Calculated properties

(0001) surface of fluorinated α-Al₂O₃, 15.3 F atoms/nm², top Al atom (originally bonded to 3 O and 3 F) carrying 3 SCH3 (the surface has 3 F fewer), surface area of 1.37 nm² per cell by r2SCAN+rVV10 => Bader charge of the Al atom 2.42 e, total Bader charge of the ligands -2.25 e, displacement of the Al atom away from the surface 2.44 Å, shortest bond length between the Al atom and the surface 1.72 Å, number of bonds anchoring the aluminum atom to the surface that remain 1